{"formula": "initially bare TiN(100), then modified (N replaced by 3 F: 2.8 per nm²)", "case": "recoil ejection of Ti from the surface, kick along the outward normal to the Ti atom, which has 1 Ti-N and 4 Ti-F bonds to the surface and lies 0.20 Å below the highest atom, 0.71 nm² cell at 0 K", "xc": "RPBE on r2SCAN geometries", "remark": "not checked against measurements; the free atom's calculated spin isn't the real one's", "frozen-atom removal energy (to take neutral Ti far away with every atom frozen) [eV]": 9.82}
{"formula": "pristine Ru(0001) after an uptake of 1.3 N atoms nm⁻²", "case": "recoil ejection of N from the surface, outermost surface N, 3-fold coordinated to Ru, kicked straight out along the normal, lateral cell area 0.76 nm², 0 K", "xc": "r²SCAN", "remark": "this method missed its lab check on differences between elements' cohesive energies", "frozen-atom removal energy (to take neutral N far away with every atom frozen) [eV]": 6.24}
{"formula": "fluorinated cubic bixbyite In₂O₃(111) with 3.4 bridging F/nm²", "case": "recoil ejection of O from the surface, PKA: O with 4 O–In bonds to the surface, depth from topmost atom: 1.83 Å, direction: outward normal, cell: 1.78 nm², temperature: 0 K", "xc": "HSE06 on r2SCAN geometries", "remark": "not checked against measurements", "frozen-atom removal energy (to take neutral O far away with every atom frozen) [eV]": 6.29}
{"formula": "H-terminated Si(100)-(2×1) (initially one H per dimer atom) with 0.8 H atoms per nm² replaced by Br", "case": "recoil ejection of SiBr from the surface, surface-normal impulse toward the vacuum on all of SiBr, linked to the slab by 3 Si–Si bonds, its Si located 2.08 Å below the uppermost atom, 1.18 nm² cell at 0 K", "xc": "r²SCAN", "remark": "this method missed its lab check on differences between elements' cohesive energies", "frozen-atom removal energy (to take neutral SiBr far away with every atom frozen) [eV]": 6.41}
{"formula": "initially bare W(110), then modified (added F: 4.7 per nm²)", "case": "recoil ejection of W from the surface, kick along the outward normal to the W atom, which has 10 W-W and 1 W-F bonds to the surface and lies 1.59 Å below the highest atom, 0.85 nm² cell at 0 K", "xc": "RPBE on r2SCAN geometries", "remark": "the same calculation in r2SCAN missed its lab check on differences between elements' cohesive energies; the free atom's calculated spin isn't the real one's", "frozen-atom removal energy (to take neutral W far away with every atom frozen) [eV]": 8.73}
{"formula": "amorphous Al₂O₃ with fluorine, reconstructed", "case": "recoil ejection of AlF from the surface, outward normal kick, whole AlF moiety with shared ligands, anchored by 4 Al-O, 1 Al-F and 1 F-Al bonds, Al 2.99 Å below the highest atom, 1.11 nm² cell, 0 K", "xc": "PBEsol on r2SCAN geometries", "remark": "not checked against measurements; a learned potential made the glass", "frozen-atom removal energy (to take neutral AlF far away with every atom frozen) [eV]": 12.74}
{"formula": "AlN(0001) surface with F at three-quarter coverage with respect to the top Al layer", "case": "recoil ejection of AlF from the surface, outward-normal kick to the whole AlF group incl. shared ligands, 3 Al-N and 1 F-Al bonds to the surface, Al 1.81 Å below the highest atom, 1.00 nm² cell, 0 K", "xc": "HSE06 on r2SCAN geometries", "remark": "not checked against measurements", "frozen-atom removal energy (to take neutral AlF far away with every atom frozen) [eV]": 9.99}
{"formula": "pristine Cu(111) after an uptake of 6.1 Cl atoms nm⁻²", "case": "recoil ejection of CuCl from the surface, kick along the outward normal to the group CuCl as a whole with ligands that it shared with its neighbours, which has 9 Cu-Cu and 2 Cl-Cu bonds to the surface and whose Cu lies 1.86 Å below the highest atom, 0.66 nm² cell at 0 K", "xc": "RPBE on r2SCAN geometries", "remark": "the same calculation in r2SCAN missed its lab check on differences between elements' cohesive energies", "frozen-atom removal energy (to take neutral CuCl far away with every atom frozen) [eV]": 3.05}
{"formula": "initially bare cubic TaN(100), then modified (added Cl: 1.3 per nm²)", "case": "recoil ejection of Cl from the surface, outermost Cl atom with 1 Cl-Ta bond to the surface, recoil along the outward surface normal, 0.77 nm² cell, 0 K", "xc": "r2SCAN+rVV10 on r2SCAN geometries", "remark": "not checked against measurements", "frozen-atom removal energy (to take neutral Cl far away with every atom frozen) [eV]": 4.81}
{"formula": "fluorine-modified monoclinic HfO₂(-111) (formerly bare, O substituted by 2 F, 0.8 per nm²)", "case": "recoil ejection of HfF from the surface, outward-normal kick to the whole HfF group incl. shared ligands, 6 Hf-O and 2 F-Hf bonds to the surface, Hf 1.59 Å below the highest atom, 1.31 nm² cell, 0 K", "xc": "r²SCAN", "remark": "not checked against measurements", "frozen-atom removal energy (to take neutral HfF far away with every atom frozen) [eV]": 20.10}
{"formula": "pristine Mo(110) after an uptake of 1.2 N atoms nm⁻²", "case": "recoil ejection of MoN from the surface, kick along the outward normal to the group MoN as a whole with ligands that it shared with its neighbours, which has 10 Mo-Mo and 3 N-Mo bonds to the surface and whose Mo lies 1.10 Å below the highest atom, 0.84 nm² cell at 0 K", "xc": "r2SCAN+rVV10 on r2SCAN geometries", "remark": "the same calculation in r2SCAN missed its lab check on differences between elements' cohesive energies", "frozen-atom removal energy (to take neutral MoN far away with every atom frozen) [eV]": 12.91}
{"formula": "Si0.5Ge0.5(100)-(2×1), with one Cl on each dimer atom", "case": "recoil ejection of SiCl from the surface, kick 25° from the outward normal at a random open azimuth to the group SiCl as a whole, which has 3 Si-Ge bonds to the surface and whose Si lies 2.03 Å below the highest atom, 1.22 nm² cell at 0 K", "xc": "r²SCAN", "remark": "not checked against measurements", "frozen-atom removal energy (to take neutral SiCl far away with every atom frozen) [eV]": 5.61}
{"formula": "clean Ge(100)-p(2×2) buckled-dimer surface after addition of 12.5 Br atoms per nm²", "case": "recoil ejection of GeBr2 from the surface, surface-normal impulse toward the vacuum on all of GeBr₂, linked to the slab by 2 Ge–Ge bonds, its Ge located 1.57 Å below the uppermost atom, 1.28 nm² cell at 0 K", "xc": "PBEsol on r2SCAN geometries", "remark": "the same calculation in r2SCAN missed its lab check on differences between elements' cohesive energies", "frozen-atom removal energy (to take neutral GeBr2 far away with every atom frozen) [eV]": 2.05}
{"formula": "pristine Al(110) after an uptake of 1.1 Br atoms nm⁻²", "case": "recoil ejection of Br from the surface, outermost Br atom with 1 Br-Al bond to the surface, recoil along the outward surface normal, 0.90 nm² cell, 0 K", "xc": "r²SCAN", "remark": "this method missed its lab check on differences between elements' cohesive energies", "frozen-atom removal energy (to take neutral Br far away with every atom frozen) [eV]": 3.37}
{"formula": "rearranged form of amorphous SiO2 with OH, then modified (added HF: 2.8 per nm²)", "case": "recoil ejection of SiF2 from the surface, kick along the outward normal to the group SiF2 as a whole, which has 2 Si-O bonds to the surface and whose Si lies 3.09 Å below the highest atom, 1.45 nm² cell at 0 K", "xc": "RPBE on r2SCAN geometries", "remark": "not checked against measurements; a learned potential made the glass", "frozen-atom removal energy (to take neutral SiF2 far away with every atom frozen) [eV]": 8.86}
{"formula": "GaAs(110), with one OH on each top Ga and one H on each top As", "case": "recoil ejection of OH from the surface, kick along the outward normal to the group OH as a whole, which has 1 O-Ga bond to the surface and whose O lies 0.49 Å below the highest atom, 1.35 nm² cell at 0 K", "xc": "PBEsol on r2SCAN geometries", "remark": "not checked against measurements", "frozen-atom removal energy (to take neutral OH far away with every atom frozen) [eV]": 4.56}